Computed values

We ran HSE06 on Ag2 Ba1 S2 Si1 Te2 in C2 ((001)-plane biaxial strain: +0.8%) and found that its calculated smallest direct gap is 1.734 eV, its strain energy is 0.442 meV atom⁻¹ and its average in-plane stress (tensile positive) is 0.314 GPa.
When MgSc2GeN4 in I-42m is calculated with HSE06, the calculated smallest direct gap is 4.355 eV.
When As3 B2 Ga2 Sb1 in R3m (at the lattice parameters of Ga2B2P3Sb) is calculated with HSEsol, the calculated smallest direct gap is 0.957 eV.
When ZnSiAsP in I212121 is calculated with LDA, the calculated smallest direct gap is 1.177 eV.